Simulation summary

| Formula | Symmetry | Case | Theory | Relative energy taking the P1 atomic ordering with 54% unlike-species pairs as zero [meV per atom] |
|---|---|---|---|---|
| SrAs2Se3S | P1, no. 1 | P1-type order, 36% pairs of dissimilar atoms | PET-MAD-S 1.6 (machine-learned potential) | 13.07 |